1. rhombohedral Sb$_{2}$Te$_{3}$ (space group R-3m), Mo$_\text{Sb}$: HSE06 d$_{NN}$(Mo–Te) at q = 0 2.83 angstrom, displacement of Mo from the lattice site in charge state 0 0.25 angstrom
2. α-As$_{2}$Te$_{3}$, Mo$_\text{As}$, 4i site, CN = 6 (Te), mean d = 2.87 Å: HSE06 (remark: this charge state isn't settled) d$_{NN}$(Mo–Te) at q = +2 2.71 angstrom, displacement of Mo from the lattice site in charge state +2 0.14 angstrom, d$_{NN}$(Mo–Te) at q = 0 2.76 angstrom, displacement of Mo from the lattice site in charge state 0 0.19 angstrom